Computed values

According to r2SCAN+U, brownmillerite AlCa₂MnO₅ has a magnetic moment per atom of 0.44 μB per atom.
At the r²SCAN level, CrO₆RuSr₂ in I4/m, No. 87 shows a magnetic moment per atom of 0.00 μB per atom.
At the r²SCAN level, Ga₄IrY in Pmma, No. 51 shows a magnetic moment per atom of 0.00 μB per atom.
At the r²SCAN level, AgGdLaSbTe₂ in Cmcm, No. 63 shows a magnetic moment per atom of 0.00 μB per atom.
At the r2SCAN+U level, GaO₄V₂ in I4₁md, No. 109 shows a magnetic moment per atom of 0.00 μB per atom.
At the r2SCAN+rVV10 level, CrTe₂Tl in P3̄m1, No. 164 (remark: the magnetic order is undecided) shows a magnetic moment per atom of 0.00 μB per atom.
According to r2SCAN+rVV10, In3BrCl2 in Cmcm has a magnetic moment per atom of 0.00 μB per atom.
According to r2SCANh, CaLa₂O₆Zr in P2₁/c, No. 14 has a magnetic moment per atom of 0.00 μB per atom.
According to r²SCAN, YSbTe in Pnma has a magnetic moment per atom of 0.00 μB per atom.
At the r²SCAN level, K7NaBaCu in P-3m1 shows a magnetic moment per atom of 0.00 μB per atom.
At the r²SCAN level, B₂CrRe₃ in Cmcm, No. 63 shows a magnetic moment per atom of 0.00 μB per atom.
According to GGA-PBE, L10 CrPt in P4/mmm has a magnetic moment per atom of 0.00 μB per atom.
At the r²SCAN level, BFO₄S in Cc, No. 9 shows a magnetic moment per atom of 0.00 μB per atom.
At the GGA-PBE level, BrF₃RbSb in P1̄, No. 2 shows a magnetic moment per atom of 0.00 μB per atom.
At the r2SCAN+rVV10 level, CsMn₄PSe₃ in Amm2, No. 38 shows a magnetic moment per atom of 0.00 μB per atom.
According to r²SCAN, CPThU in P4/nmm, No. 129 has a magnetic moment per atom of 0.00 μB per atom.